{"compound": "BaHo₂NiO₅", "space_group": "Immm", "method": "r2SCAN", "remark": "4f levels left out", "calculated VBM–CBM gap [eV]": 2.21}
{"compound": "NaSi₂P₅", "space_group": "Cm", "method": "r2SCAN+rVV10", "D_calc [g/cm^3]": 2.25, "E_hull (compound itself excluded from the hull) [meV/atom]": 66, "cohesive energy (E_coh) [eV/atom]": 3.78, "total density of states (TDOS) at EF [per eV per atom]": 0.17}
{"compound": "Sr₂ClF₃", "space_group": "P3̄m1", "method": "HSE06", "calculated VBM–CBM gap [eV]": 7.57}
{"compound": "Zr₃Po₃I₂Cl₁₂", "space_group": "P2", "method": "rev-vdW-DF2", "ΔHf [eV/atom]": -1.47}
{"compound": "BaSrHg4", "space_group": "Immm", "method": "r2SCAN", "D_calc [g/cm^3]": 9.30, "E_hull (compound itself excluded from the hull) [meV/atom]": 5, "cohesive energy (E_coh) [eV/atom]": 1.51, "total density of states (TDOS) at EF [per eV per atom]": 0.63}
{"compound": "MgRhSi", "space_group": "Pnma", "system": "wavelength: 633, thickness: 10", "method": "PBEsol", "minimum plasma energy over polarizations [eV]": 3.56, "plasma frequency anisotropy ωp,mid/ωp,max along the principal axes": 0.71, "reflectivity at 633 nm [%]": 57, "LSPR quality factor −ε′/ε″ (λ = 633 nm)": 0.30, "L*": 77, "redness (a*)": 5}
{"compound": "Ba₁₅Be₄O₁₂Te₇", "space_group": "P3̄m1", "method": "r2SCAN", "D_calc [g/cm^3]": 4.85, "cohesive energy (E_coh) [eV/atom]": 5.08}
{"compound": "RaAg2", "space_group": "Fd-3m", "method": "r2SCAN", "D_calc [g/cm^3]": 8.83, "E_hull (compound itself excluded from the hull) [meV/atom]": 175, "cohesive energy (E_coh) [eV/atom]": 2.46, "total density of states (TDOS) at EF [per eV per atom]": 0.28}
{"compound": "Zn₂PO₄", "space_group": "P1̄", "method": "HSE06", "calculated VBM–CBM gap [eV]": 3.43}
{"compound": "MoP₂", "space_group": "C2/m", "method": "r2SCAN", "D_calc [g/cm^3]": 5.97, "E_hull (compound itself excluded from the hull) [meV/atom]": 35, "cohesive energy (E_coh) [eV/atom]": 4.66, "total density of states (TDOS) at EF [per eV per atom]": 0.22}
{"compound": "In₂O₂(CN₂)", "space_group": "P3̄m1", "method": "HSE06", "calculated Eg (direct) [eV]": 3.41}
{"compound": "LiBiTi₂O₆", "space_group": "R3", "method": "HSE06", "atomic volume [Å^3/atom]": 11.4}
{"compound": "Cu2TiGa", "space_group": "Fm-3m", "method": "r2SCAN+rVV10", "atomic volume [Å^3/atom]": 13.1}
{"compound": "BiCdO2Cl", "space_group": "P21/m", "method": "r2SCAN+D4", "DOS effective mass of electrons mde [m_e]": 0.73, "minimum interband spacing to the next-higher band over near-edge electron states [eV]": 0.83, "m*e along the lightest axis [m_e]": 0.46, "maximum directional electron effective mass [m_e]": 1.01, "energy of the next band above the CBM at the same k-point, relative to the CBM [eV]": 0.99, "density of states effective mass of holes mdh [m_e]": 4.08}
{"compound": "CsVTeO₆", "space_group": "C2", "method": "r2SCAN", "atomic volume [Å^3/atom]": 14.2}
{"compound": "tetragonal zircon BiVO4", "space_group": "I41/amd", "system": "gap: HSE06", "method": "the Bethe-Salpeter equation (on r2SCAN's bands)", "BSE-calculated electron–hole binding energy of the lowest-lying spin-singlet exciton [eV]": 0.464, "splitting between the lowest singlet and the lowest bright exciton [meV]": 0.000, "splitting between the lowest singlet and the first non-dark singlet [meV]": 0.000, "first bright exciton's total oscillator strength [per nm³]": 2.32, "first bright exciton's oscillator strength in its most strongly absorbed polarisation [per nm³]": 7.0, "energy of the lowest singlet exciton relative to the lowest triplet [meV]": 192.4}
{"compound": "Ac₃ZrSb₃Te₂", "space_group": "P6₃/mcm", "method": "r2SCAN+rVV10", "atomic volume [Å^3/atom]": 31.9}
{"compound": "LaInSn₂", "space_group": "P4/mmm", "method": "r2SCAN", "atomic volume [Å^3/atom]": 27.5}
{"compound": "Na3VOS3", "space_group": "Cmc21", "system": "gap: HSE06, wavelength: 589, thickness: 500", "method": "an independent-particle absorption spectrum (r2SCAN+rVV10, shifted to HSE06's gap)", "Vd": 6.6}
{"compound": "SiO₂", "space_group": "P2₁", "experimental value": "SiO2 (amorphous, vitreous silica): static permittivity = 3.8 (293 K)", "method": "r2SCAN+rVV10", "static k value": 3.6}
{"compound": "LiGe", "space_group": "I4₁/a", "method": "r2SCAN", "LSPR quality factor −ε′/ε″ (λ = 555 nm)": 0.00, "reflectivity at 555 nm [%]": 50, "light transmittance τv of a layer of thickness 10 nm under daylight illumination [%]": 20, "polarised reflectance contrast ΔR at 555 nm [points]": 7}
{"compound": "SrHgSbH", "space_group": "P3̄m1", "method": "PBEsol", "atomic volume [Å^3/atom]": 23.1}
{"compound": "NaAg₃O₂", "space_group": "Ibam", "method": "a calculation of effective masses (r2SCAN on HSE06's structure, without spin-orbit coupling)", "effective hole mass mh* along the direction of smallest mass [m_e]": 0.71, "hole effective mass in the heaviest direction [m_e]": 5.30, "energy separation between the highest and second-highest valence bands at the VBM k-point [eV]": 0.05, "minimum interband spacing to the next-higher band over near-edge electron states [eV]": 1.24, "minimum energy spacing between the highest and second-highest valence bands near the band edge [eV]": 0.01, "mean m* of the heavier charge carrier (r²SCAN) [m_e]": 1.15}
{"compound": "NbVO₅", "space_group": "Pna2₁", "method": "r2SCAN", "static k value": 76.7}